* Pb2SnTiO6 in Imm2: PBEsol (remark: doubtful) mean electron mass 0.38 m_e
* Ca2SnO4 in Pbam: PBE mean electron mass 0.37 m_e
* WMoSSe3 in P3m1, -1.5% biaxial strain in the (0001) plane: GFN1-xTB (tight binding) mean electron mass 1.06 m_e
* ordered Sn0.5Si0.5O2 in I-4: PBE mean electron mass 0.60 m_e